A neutral Ni vacancy in Sr4NiO6 [R-3c] (44-atom cell) was studied in r2SCAN, where its mean outward displacement of first-shell atoms from the defect site equals 0.316 Å and its largest displacement magnitude among host-lattice atoms equals 0.318 Å.
A neutral Nb antisite on the Ti site in cubic TiNbFe4 [No. 216] (24 atoms per supercell) was studied in r2SCAN (remark: doubtful), where its mean outward displacement of first-shell atoms from the defect site equals 0.005 Å and its largest displacement magnitude among host-lattice atoms equals 0.033 Å.
A neutral Ag vacancy (16-fold site) in CaAg5 [F-43m] (24-atom cell) was studied in r2SCAN, where its mean outward displacement of first-shell atoms from the defect site equals 0.009 Å and its largest displacement magnitude among host-lattice atoms equals 0.051 Å.
Within r2SCAN, a neutral missing Al atom (10-fold site) in hexagonal BaFe2Al9 [No. 191] (24 atoms per supercell) is found to have a mean outward displacement of first-shell atoms from the defect site of 0.017 Å and a largest displacement magnitude among host-lattice atoms of 0.081 Å.
Within r2SCAN, a neutral missing Ag atom (site 6 of 6) in triclinic BaAg10Zn2 [No. 2] (26 atoms per supercell) is found to have a mean outward displacement of first-shell atoms from the defect site of -0.014 Å and a largest displacement magnitude among host-lattice atoms of 0.203 Å.
Within r2SCAN, a neutral missing F atom (site 1 of 2) in monoclinic Sr6N2OF3 [No. 12] (36 atoms per supercell) is found to have a mean outward displacement of first-shell atoms from the defect site of 0.009 Å and a largest displacement magnitude among host-lattice atoms of 0.173 Å.
Within r2SCAN, a neutral Mn vacancy in MnNi2Al4 [R-3m] (28-atom cell) is found to have a mean outward displacement of first-shell atoms from the defect site of -0.051 Å and a largest displacement magnitude among host-lattice atoms of 0.162 Å.
Within r2SCAN, a neutral Pt vacancy (4-fold site) in Sr2Pt4Si3 [C2] (36-atom cell) is found to have a mean outward displacement of first-shell atoms from the defect site of -0.012 Å.
Within r2SCAN, a neutral Ge vacancy (site 1 of 2) in GeSi5 [R3] (48-atom cell) is found to have a mean outward displacement of first-shell atoms from the defect site of -0.184 Å and a largest displacement magnitude among host-lattice atoms of 0.248 Å.
Within r2SCAN, a neutral missing Zr atom (site 1 of 2) in orthorhombic Zr2Sn [No. 62] (24 atoms per supercell) is found to have a mean outward displacement of first-shell atoms from the defect site of -0.029 Å and a largest displacement magnitude among host-lattice atoms of 0.146 Å.
Within r2SCAN, a neutral Sc antisite on the Ir site in CsCl-type ScIr (32 atoms per supercell) is found to have a mean outward displacement of first-shell atoms from the defect site of 0.099 Å and a largest displacement magnitude among host-lattice atoms of 0.099 Å.
Within r2SCAN, a neutral missing Te atom (site 2 of 2) in rhombohedral Y8GaSb3Te4 [No. 166] (32 atoms per supercell) is found to have a mean outward displacement of first-shell atoms from the defect site of -0.046 Å and a largest displacement magnitude among host-lattice atoms of 0.066 Å.
A neutral missing Ca atom in tetragonal Ca2PdCu4Ge3 [No. 115] (30 atoms per supercell) was studied in r2SCAN, where its mean outward displacement of first-shell atoms from the defect site equals -0.016 Å and its largest displacement magnitude among host-lattice atoms equals 0.073 Å.
A neutral missing Pd atom (site 5 of 5) in tetragonal HfPd14Al [No. 123] (32 atoms per supercell) was studied in r2SCAN, where its mean outward displacement of first-shell atoms from the defect site equals -0.045 Å and its largest displacement magnitude among host-lattice atoms equals 0.101 Å.
Within r2SCAN, a neutral Ba antisite on the Mg site in tetragonal Ba3Mg2Zn [No. 123] (24 atoms per supercell) is found to have a mean outward displacement of first-shell atoms from the defect site of 0.081 Å and a largest displacement magnitude among host-lattice atoms of 0.169 Å.
A neutral missing Pd atom (site 3 of 5) in tetragonal CrPd14Ga [No. 123] (32 atoms per supercell) was studied in r2SCAN, where its mean outward displacement of first-shell atoms from the defect site equals -0.037 Å and its largest displacement magnitude among host-lattice atoms equals 0.039 Å.
A neutral missing In atom (site 6 of 6) in monoclinic ordered InAs0.5Sb0.5 [No. 6] (24 atoms per supercell) was studied in r2SCAN, where its mean outward displacement of first-shell atoms from the defect site equals -0.428 Å and its largest displacement magnitude among host-lattice atoms equals 0.904 Å.
Within r2SCAN, a neutral Ag antisite on the Ca site in tetragonal CaAg2Si2 [No. 139] (25 atoms per supercell) is found to have a mean outward displacement of first-shell atoms from the defect site of 0.003 Å and a largest displacement magnitude among host-lattice atoms of 0.061 Å.
Within r2SCAN, a neutral missing La atom (14-fold site) in orthorhombic La5Co2Ge [No. 69] (32 atoms per supercell) is found to have a mean outward displacement of first-shell atoms from the defect site of -0.059 Å and a largest displacement magnitude among host-lattice atoms of 0.906 Å.
Within r2SCAN, a neutral Ag vacancy in Ag2SnSiTe4 [Fmm2] (32-atom cell) is found to have a mean outward displacement of first-shell atoms from the defect site of -0.167 Å and a largest displacement magnitude among host-lattice atoms of 0.321 Å.
Within r2SCAN, a neutral Al antisite on the Cu site in rhombohedral CoCu2Al4 [No. 166] (28 atoms per supercell) is found to have a mean outward displacement of first-shell atoms from the defect site of 0.037 Å and a largest displacement magnitude among host-lattice atoms of 0.085 Å.
A neutral missing Se atom (site 1 of 2) in tetragonal In4SbSe3 [No. 139] (32 atoms per supercell) was studied in r2SCAN, where its mean outward displacement of first-shell atoms from the defect site equals -0.133 Å and its largest displacement magnitude among host-lattice atoms equals 0.516 Å.
Within r2SCAN, a neutral missing Al atom (site 4 of 5) in tetragonal Ba2Al7Ge [No. 115] (40 atoms per supercell) is found to have a mean outward displacement of first-shell atoms from the defect site of -0.127 Å and a largest displacement magnitude among host-lattice atoms of 0.218 Å.
A neutral Cu vacancy in CuSO4 [Pnma] (48-atom cell) was studied in r2SCAN (remark: not the ground state), where its mean outward displacement of first-shell atoms from the defect site equals 0.122 Å and its largest displacement magnitude among host-lattice atoms equals 0.220 Å.
Within r2SCAN, a neutral Rh vacancy (11-fold site) in SrRh6Sn3As [P-6m2] (33-atom cell) is found to have a mean outward displacement of first-shell atoms from the defect site of -0.027 Å and a largest displacement magnitude among host-lattice atoms of 0.068 Å.
A neutral missing Hg atom in tetragonal AgHg2InS4 [No. 121] (32 atoms per supercell) was studied in r2SCAN, where its mean outward displacement of first-shell atoms from the defect site equals -0.192 Å and its largest displacement magnitude among host-lattice atoms equals 0.359 Å.
Within r2SCAN, a neutral Nb-on-Co antisite in Sr2CoNbO6 [Fm-3m] (40-atom cell) (remark: doubtful: the cells may be in different spin or electronic states, so their differences needn't come from the stated change) is found to have a mean outward displacement of first-shell atoms from the defect site of -0.002 Å and a largest displacement magnitude among host-lattice atoms of 0.411 Å.
A neutral missing Ba atom (next to 4 Cu and 8 Ge) in orthorhombic Ba2CuGe3 [No. 69] (24 atoms per supercell) was studied in r2SCAN, where its mean outward displacement of first-shell atoms from the defect site equals 0.034 Å and its largest displacement magnitude among host-lattice atoms equals 0.125 Å.
A neutral In-on-Sc antisite in ScRhIn5 [P4/mmm] (28-atom cell) was studied in r2SCAN, where its mean outward displacement of first-shell atoms from the defect site equals 0.019 Å and its largest displacement magnitude among host-lattice atoms equals 0.076 Å.
A neutral missing O atom (next to 2 Nb) in trigonal Ba3MnNb2O9 [No. 164] (30 atoms per supercell) was studied in r2SCAN, where its mean outward displacement of first-shell atoms from the defect site equals 0.097 Å and its largest displacement magnitude among host-lattice atoms equals 0.098 Å.
A neutral Nb-on-Be antisite (12-fold site) in Be12Nb [I4/mmm] (52-atom cell) was studied in r2SCAN, where its mean outward displacement of first-shell atoms from the defect site equals 0.131 Å and its largest displacement magnitude among host-lattice atoms equals 0.201 Å.
A neutral missing Si atom (site 6 of 7) in monoclinic ordered Sn0.125Si0.875 [No. 11] (32 atoms per supercell) was studied in r2SCAN, where its mean outward displacement of first-shell atoms from the defect site equals -0.233 Å and its largest displacement magnitude among host-lattice atoms equals 0.609 Å.